hexagonal FeSi (space group P63/mmc); PBE; DOS near EF (about ±0.2 eV): 1.023 states/eV per atom; average electron speed at the Fermi level: 2.780 10⁵ m/s; spin polarization near EF: -52.90 %; largest atomic spin magnetic moment: 1.592 μB; energy relative to the P213 phase: 737.1 meV/atom
trigonal Co2NiAl3 (space group P-3m1); PBE; DOS near EF (about ±0.2 eV): 0.454 states/eV per atom; spin polarization near EF: 18.42 %; largest atomic spin magnetic moment: 0.524 μB
monoclinic Pd2GeBi (space group Cm); revTPSS; DOS near EF (about ±0.2 eV): 0.352 states/eV per atom
tetragonal P2O2Te (space group I4/mmm); PBEsol; DOS near EF (about ±0.2 eV): 0.233 states/eV per atom
monoclinic Ga3AlN3P (space group Cm); PBEsol; DOS near EF (about ±0.2 eV): 0.025 states/eV per atom
hexagonal AuInO2 (space group P63/mmc), uniaxial strain ε = -1.2% along [11-20]; LDA (remark: doubtful); DOS near EF (about ±0.2 eV): 0.065 states/eV per atom
orthorhombic Fe2PtPd (space group Pmmm); PBE; DOS near EF (about ±0.2 eV): 0.630 states/eV per atom; average electron speed at the Fermi level: 4.520 10⁵ m/s; spin polarization near EF: -45.60 %; largest atomic spin magnetic moment: 2.896 μB
monoclinic IrPdNi2Si4 (space group Pm); LDA (VWN); DOS near EF (about ±0.2 eV): 0.278 states/eV per atom